Calculated properties

With r2SCAN+rVV10, we obtain for LaMnGeF (P4/nmm) a largest atomic moment of 3.79 μB, a magnetisation of 0.00 T, a size of the spin polarisation at Fermi level of 0.0 % and a lead of parallel spins over the best other order of -300.4 meV per magnetic atom. With r²SCAN, we obtain for GdCmO3 (P3m1) a largest atomic moment of 6.84 μB, a magnetisation of 0.56 T and a lead of parallel spins over the best other order of -13 meV per magnetic atom. With r²SCAN, we obtain for Np2Se4S (P2_1/m) (remark: the magnetic order is undecided) a largest atomic moment of 3.44 μB, a magnetisation of 0.51 T, a size of the spin polarisation at Fermi level of 82 % and a lead of parallel spins over the best other order of 1 meV per magnetic atom. Calculations on Mn2Rh3Ge (P-3m1) with r2SCAN+rVV10 yield a largest atomic moment of 3.84 μB, a magnetisation of 1.29 T, a size of the spin polarisation at Fermi level of 54 % and a lead of parallel spins over the best other order of 40 meV per magnetic atom. Calculations on K2FeS2F (P-3m1) with r²SCAN yield a largest atomic moment of 3.81 μB, a magnetisation of 0.00 T and a lead of parallel spins over the best other order of -77 meV per magnetic atom. With r²SCAN, we obtain for Rb3Mo2Br9 (R3m) a largest atomic moment of 1.93 μB and a magnetisation of 0.00 T. Calculations on Ta3VCoOs3 (R-3m) with r²SCAN yield a largest atomic moment of 1.77 μB, a magnetisation of 0.00 T, a size of the spin polarisation at Fermi level of 0.0 % and a lead of parallel spins over the best other order of -28 meV per magnetic atom. Calculations on Zr2Fe3Ni9P7 (P-6) with GGA-PBEsol yield a largest atomic moment of 1.64 μB, a magnetisation of 0.00 T, a size of the spin polarisation at Fermi level of 0.0 % and a lead of parallel spins over the best other order of -15 meV per magnetic atom. Calculations on Cs4MgCr3Br12 (Im-3) with r²SCAN yield a largest atomic moment of 3.60 μB, a magnetisation of 0.23 T, a size of the spin polarisation at Fermi level of 100 % and a lead of parallel spins over the best other order of 80 meV per magnetic atom. With r2SCAN+U, we obtain for Li4Co7O14 (C2/m) a largest atomic moment of 1.03 μB, a magnetisation of 0.00 T and a lead of parallel spins over the best other order of -17 meV per magnetic atom. With r2SCAN+U+rVV10, we obtain for Rb3Mn2Br7 (P6_3) (remark: the magnetic order is undecided) a largest atomic moment of 4.56 μB, a magnetisation of 0.00 T and a lead of parallel spins over the best other order of -9 meV per magnetic atom. With r2SCAN+U, we obtain for Cr2VO5 (Cc) a largest atomic moment of 2.44 μB and a lead of parallel spins over the best other order of 2.2 meV per magnetic atom. Calculations on GdCo2NiB2 (Cmmm) with r²SCAN yield a largest atomic moment of 7.05 μB, a magnetisation of 1.26 T and a size of the spin polarisation at Fermi level of 19 %. Calculations on BaCoF4 (Cmc21) with r2SCAN+U yield a largest atomic moment of 2.61 μB, a magnetisation of 0.00 T and a lead of parallel spins over the best other order of -21 meV per magnetic atom. Experiment gives it an ordered moment of 3.4 μB (for Co, 4.7 K). With r2SCAN+rVV10, we obtain for Cs2CaEuCl6 (Fm-3m) (remark: the magnetic order is undecided) a largest atomic moment of 6.84 μB, a magnetisation of 0.25 T and a lead of parallel spins over the best other order of 0.0 meV per magnetic atom. Calculations on FeNiP (Pnma) with GGA-PBE yield a largest atomic moment of 1.60 μB, a magnetisation of 0.00 T, a size of the spin polarisation at Fermi level of 0.0 % and a lead of parallel spins over the best other order of -41 meV per magnetic atom.